First-principles data

cyclo[CH₂CH₂CH₂CH₂CH₂]/TiSi(210) (Si termination, b < c < a)
functional: r²SCAN+rVV10//rev-vdW-DF2
remark: the same calculation in rev-vdW-DF2 missed its lab check
binding energy to the surface (negative if bound): -0.56 eV
formation energy with CH₄(g) and H₂(g) as reference states: 3.37 eV

bare β-Si3N4(0001), O atom (bonded to C, and to Si of the surface) of intact adsorbed CO, coverage 0.67 per nm²
functional: PBEsol ΔSCF on r²SCAN+rVV10 geometries
remark: not checked against measurements; the surface is metastable, as it has a lower form; less sure, as electrons probably drifted into a level that the hole pulls down
O 1s CLS vs. C-bonded O in gas-phase CO: -4.18 eV

interstitial H near the interface of nitrided SiO2 on 4H-SiC(11-20), 6.8 Å into the 4H-SiC from interface 2, bonded to 1 C at charge +1, bonded to 4 Si at charge -1
functional: HSE
remark: one site in one model; a metastable level; this method missed its lab check
0/-1 trap level above the valence band edge of amorphous SiO₂: 3.82 eV
energy from the 0/-1 transition level up to the amorphous SiO₂ CBM: 3.65 eV

N dopant at the O site of amorphous Ga-Zn-O with cation ratio Ga:Zn = 5:1, at an O site originally bonded to Ga at 1.83 Å, Ga at 1.84 Å, Ga at 1.92 Å
functional: HSE06 (relaxed in HSE06)
remark: a learned potential made the glass; not checked against measurements, and a related check on crystals missed; one site in one model
E_CBM - E(+1/0): 2.01 eV
E_CBM - E(0/−1): 2.05 eV
E(+1/−1) - E_VBM: 1.39 eV
E(+1/0) - E_VBM: 1.41 eV
E(0/−1) - E_VBM: 1.37 eV

free pair of neutral boron and silicon atoms, lowest electronic state found, relative to the separate atoms
functional: scalar-relativistic LDA
remark: not checked against measurements
interaction energy at a separation of 0.7 Å: 76.12 eV
interaction energy at a separation of 0.8 Å: 49.31 eV
interaction energy at a separation of 0.9 Å: 32.75 eV
interaction energy at a separation of 1 Å: 21.44 eV
interaction energy at a separation of 1.1 Å: 13.32 eV
interaction energy at a separation of 1.2 Å: 7.544 eV

surface reaction ScCp2Cl(ads) + Al(C₂H₅)₂(ads) → ScCp2(ads) + Al(C₂H₅)₂Cl(ads) on Al/Sc-terminated Al₃Sc(111)
functional: RPBE//rev-vdW-DF2
remark: the path may rise further; only an estimate, as no saddle converged
activation energy relative to the separately adsorbed reactants: 1.20 eV

unsupported 8-cation-layer slab model of the (01-12) surface of α-Al₂O₃ (corundum, R-3c), indexed on a 4.8 × 4.8 × 13.0 Å cell, with 1 H2O taken up on each face per 24 Å² cell
functional: r²SCAN+rVV10
remark: not checked against measurements; sensitive to the arrangement of H
absolute difference in E_vac between the top and bottom surfaces: 0.01 eV
ionization potential change ΔI compared with the bare slab (bulk valence band top to vacuum level, both faces averaged): -0.24 eV

electron-induced dipolar dissociation of gaseous MoSCl₃ into S⁻ and MoCl₃⁺
functional: B2GP-PLYP-D3(BJ)//ωB97X-D3(BJ)
remark: not checked against measurements
thermochemical threshold at 0 K: 11.27 eV

pseudomorphic Zn overlayer on clean ZrN(100), 2 monolayers
functional: r²SCAN+rVV10
work function, φ: 4.16 eV
shortest adlayer–N(substrate) interatomic distance, first adlayer: 2.17 Å
first-layer Bader charge per atom: 0.06 e
magnitude of the Hirshfeld spin moment per top-layer atom: 0.00 μB

SiF₄(ads) → SiF₃(ads) + F(ads) on the Mo(321) surface
functional: r²SCAN+rVV10//rev-vdW-DF2
remark: not checked against measurements
reaction energy E_rxn, non-interacting separate adsorbates: -1.98 eV

the gas-phase dissociative ionization e⁻ + Y(SH) → Y + SH⁺ + 2 e⁻
functional: ωB97M-V//ωB97X-D3(BJ)
remark: not checked against measurements; an atom's spin-orbit lowering may be too small
thermochemical threshold at 0 K: 14.23 eV

hexagonal Laves phase HfAl₂
functional: RPBE//rev-vdW-DF2
heat of formation at 298 K from harmonic phonons: -0.433 eV/atom

TiN(111)/HfO₂(001)/TiN(111) heterostructure with HfO₂ in the monoclinic phase, Ti atom (bonded to 3 N at 2.08 to 2.11 Å; in the electrode's outer plane) in a stack
functional: LAK ΔSCF on r²SCAN geometries
remark: atoms' shifts narrowly missed their lab check; one small model of the interface
binding energy of the titanium 2p3/2 core level from the Fermi energy, calibrated using one experimental line: 454.59 eV
Ti 2p binding energy shift relative to the average peak position in the electrode interior: -0.49 eV

polar orthorhombic (Pca21) HfO2 with Ti on 9.38% of the cation sites, stress-free, one quasi-random Hf29Ti3O64 cell, lowest unconstrained path found for polarization reversal in 32 formula units
functional: r²SCAN
remark: not checked against measurements; the saddle is unconfirmed
polarization reversal barrier: 29.9 meV per formula unit

V_O defect in the interface region of a-ZrO₂ on a-Al₂O₃, 5.6 Å into the amorphous ZrO2 from interface 2, at a site bonded to 3 Zr, Fermi level at the VBM of amorphous ZrO2, against O2 molecules
functional: HSE
remark: one site in one model; a nearby site is lower; a lower state of another sort isn't counted; the defect moves or rebonds away from this site; includes a wider rearrangement of the stack; not converged with the cell's size; a lower structure may be missing; not checked against measurements
defect formation energy in charge state +2: -0.80 eV

titanium-doped HfO₂, monoclinic P21/c polymorph, 6.25% cation-site doping, clamped to the polar phase's (111) plane at +3% biaxial strain, in its own lowest orientation, one quasi-random Hf30Ti2O64 cell
functional: r²SCAN+rVV10
effective coordination number of Ti: 6.0
mean interatomic distance from Ti to its bonded neighbors: 2.022 Å
effective coordination number of Hf: 6.7
mean interatomic distance from Hf to its bonded neighbors: 2.126 Å
effective coordination number of O: 3.4
mean interatomic distance from O to its bonded neighbors: 2.117 Å